Calculated properties

low-density non-crystalline InGaZnO₄ (mass density 5.53 g/cm³), O atom (bonded to 2 Ga and 1 Zn; 3.95 Å from the defect) at interstitial H (charge +1; as a hydroxyl; nearest metals Zn at 2.5 Å, In at 2.6 Å, Zn at 2.6 Å, Ga at 2.7 Å and Zn at 2.9 Å) | r2SCAN (remark: such values missed their lab check; a learned potential made the glass; the structure isn't a minimum in HSE06; includes a lasting rearrangement of the glass) | ¹⁷O NMR quadrupolar coupling parameter C_Q 5.44 MHz | EFG asymmetry parameter η 0.09